compound	symmetry	case	functional	remark	result	experiment
monoclinic hafnia	No. 14	Se<sub>O</sub> defect, Wyckoff position 4e, coordinated by 3 Hf and 1 O at an average distance of 2.19 Å	DD-RSH-CAM	-	(4+/2+) charge transition level above the VBM 2.32 eV; (4+/2+) charge transition level below the CBM 4.47 eV; (2+/0) charge transition level above the VBM 2.96 eV; (2+/0) charge transition level below the CBM 3.82 eV; (0/2-) charge transition level above the VBM 6.36 eV; (0/2-) charge transition level below the CBM 0.43 eV	-
4H-SiC	P63mc	interstitial Pt, in its lowest form at each charge	HSE06 hybrid DFT	not checked against measurements	(2+/+) charge transition level above the VBM 0.71 eV; rate of change with pressure of E<sub>T</sub> − E<sub>V</sub> for the (+2/+1) level 1 meV/GPa; linear pressure coefficient of E<sub>CBM</sub> − ε(+2/+1) 1 meV/GPa	-
Cr_i (intralayer) in free-standing monolayer 2H-WS<sub>2</sub>	-	-	dielectric-dependent range-separated hybrid r2SCAN	the same atoms are lower as another defect; such values missed their lab check	(+/0) charge transition level above the VBM 0.62 eV; (+/0) charge transition level below the CBM 2.30 eV; charge-state transition energy E(+1/0) on the absolute vacuum scale -5.81 eV; (0/-) charge transition level above the VBM 2.23 eV; (0/-) charge transition level below the CBM 0.70 eV; charge-state transition energy E(0/-1) on the absolute vacuum scale -4.20 eV	-
Hf substitutional at the Mo site of freestanding single-layer 2H-MoS<sub>2</sub>	-	-	r2SCAN+rVV10+SOC	such values missed their lab check	(+/0) charge transition level above the VBM -0.21 eV; (+/0) charge transition level below the CBM 1.94 eV; charge-state transition energy E(+1/0) on the absolute vacuum scale -6.34 eV; (0/-) charge transition level above the VBM 0.67 eV; (0/-) charge transition level below the CBM 1.06 eV; charge-state transition energy E(0/-1) on the absolute vacuum scale -5.46 eV	-
c-boron nitride	-	Ti<sub>i</sub> defect	G0W0@r2SCAN + r2SCAN relaxation energies	a lower state may be missing; not converged with the cell's size; less sure for a partly filled d or f shell; a charge may not be stable; the host's gap may be too narrow; not checked against measurements	(+/0) charge transition level above the VBM 3.62 eV	-
InGaZnO4	P2/m	Al on Ga's site next to N on O's site, with its cations ordered, in its lowest form at each charge	DD-r2SCAN	the pair may not be bound; its two charges lie on unlike sites or axes; not checked against measurements	(0/-) charge transition level above the VBM 2.98 eV; rate of change with pressure of E<sub>T</sub> − E<sub>V</sub> for the (0/-1) level -5 meV/GPa; linear pressure coefficient of E<sub>CBM</sub> − ε(0/-1) 28 meV/GPa	-
ordered Hf<sub>0.5</sub>Zr<sub>0.5</sub>O<sub>2</sub>	No. 65	P<sub>O</sub> defect, at the 4g position coordinated by 1 Hf and 2 Zr atoms, mean bond length 2.10 Å	G0W0@r2SCAN + r2SCAN relaxation energies	the host's gap may be too narrow; not converged with the cell's size; not checked against measurements	(3+/-) charge transition level above the VBM 3.34 eV	-
β-silicon nitride	-	Rh<sub>Si</sub> defect	DD-RSH-CAM	less sure for a partly filled d or f shell	(2-/4-) charge transition level above the VBM 5.70 eV; (2-/4-) charge transition level below the CBM 1.18 eV	-
diamond cubic Si	Fd-3m	Fe on Si's site, in its lowest form at each charge	r2SCAN meta-GGA	the spin is unsure	(+/0) charge transition level above the VBM 0.04 eV; rate of change with pressure of E<sub>T</sub> − E<sub>V</sub> for the (+1/0) level 2 meV/GPa; linear pressure coefficient of E<sub>CBM</sub> − ε(+1/0) -19 meV/GPa	Si (Fd-3m): defect level above the valence band = 0.4 eV (for Fe, donor, heat-treatment centre attributed mostly to Fe)
wurtzite gallium(III) nitride	-	Pt<sub>i</sub> defect, M<sub>tot</sub> = 0 μ_B at q = +4, M<sub>tot</sub> = 1 μ_B at q = +3	HISS	one charge is never the lowest (negative U); this method missed its lab check	(4+/3+) charge transition level above the VBM 0.49 eV; (4+/3+) charge transition level below the CBM 3.57 eV	-
polar orthorhombic zirconium dioxide	-	Pt<sub>Zr</sub> defect	r2SCAN with HSE06 band edges	spin-orbit coupling matters here, and is left out; less sure for a partly filled d or f shell; the carriers may be the host's own; a charge may not be stable; the host's gap may be too narrow	(2+/+) charge transition level above the VBM 0.66 eV; (2+/+) charge transition level below the CBM 4.84 eV	-
periclase (magnesia)	-	Cu<sub>Mg</sub> defect	DD-RSH-CAM	less sure for a partly filled d or f shell; the host's gap may be too wide; this method missed its lab check	(+/0) charge transition level above the VBM 2.12 eV; (+/0) charge transition level below the CBM 6.41 eV; (0/-) charge transition level above the VBM 6.11 eV; (0/-) charge transition level below the CBM 2.42 eV	-
corundum-type gallium(III) oxide	-	P<sub>O</sub> defect	r2SCAN with HSE06 band edges	the host's gap may be too narrow; this method missed its lab check	(3+/+) charge transition level above the VBM 2.90 eV; (3+/+) charge transition level below the CBM 1.73 eV; (+/-) charge transition level above the VBM 3.31 eV; (+/-) charge transition level below the CBM 1.33 eV	-
In adatom on free-standing monolayer 2H-WSe<sub>2</sub>	-	-	dielectric-dependent range-separated hybrid r2SCAN	such values missed their lab check	(+/0) charge transition level above the VBM 1.71 eV; (+/0) charge transition level below the CBM 0.87 eV; charge-state transition energy E(+1/0) on the absolute vacuum scale -4.06 eV	-